| Crystal | Space group | Theory | Result |
|---|---|---|---|
| KPu₂O₇ | Cmmm, #65 | DFT (r2SCAN) | local magnetic moment on Pu 1.43 μB |
| C5H4BrCl2CuN | C2/c | r²SCAN+rVV10 | number of electrons in occupied 2p states per N atom 3.6; nitrogen 2p band centre (filled states only, valence band top at zero) -5.40 eV; number of electrons in occupied 1s states per H atom 0.7; hydrogen 1s band centre (filled states only, valence band top at zero) -6.12 eV; number of electrons in occupied 3d states per Cu atom 9.3; copper 3d band centre (filled states only, valence band top at zero) -2.08 eV |